With r2SCAN+rVV10, we obtain for S-substituted amorphous Al₂O₃ (0.9 O/nm² replaced, initially bare surface) (periodic surface cell, 1.11 nm² in area) (remark: from a provisional projection; one patch of a glass that a learned potential made) a mean S-Al ICOHP (added S bonded to 2 Al) of -6.67 eV and a mean S-Al bond order ICOBI (added S bonded to 2 Al) of 0.95.